First-principles data

[SG4] PbSe₂Sn₃Te₂ (space group Cmmm, no. 65) (remark: doubtful: the cell and its end members may not have kept one structure): ΔH_mix relative to PbSn₃Te₄ (Cmmm) and PbSn₃Se₄ (Cmmm) = 41.53 meV/atom